DFT results

* ordered Li$_{3}$Sb$_{0.25}$As$_{0.75}$ (#221): hybrid DFT (HSE06) (remark: doubtful: it includes the strain energy of another functional's geometry) energy of mixing ΔE$_{mix}$ (reference states: Li$_{3}$Sb and Li$_{3}$As, both in space group Fm$\bar{3}$m) 12.19 meV per atom
* Li6SbAs (P4/mmm): hybrid DFT (HSE06) (remark: doubtful: it includes the strain energy of another functional's geometry) energy of mixing ΔE$_{mix}$ (reference states: Li$_{3}$Sb and Li$_{3}$As, both in space group Fm$\bar{3}$m) 13.65 meV per atom
* ordered Li$_{3}$Sb$_{0.75}$As$_{0.25}$ (#221): DFT (LDA) (remark: doubtful: it includes the strain energy of another functional's geometry) energy of mixing ΔE$_{mix}$ (reference states: Li$_{3}$Sb and Li$_{3}$As, both in space group Fm$\bar{3}$m) 7.292 meV per atom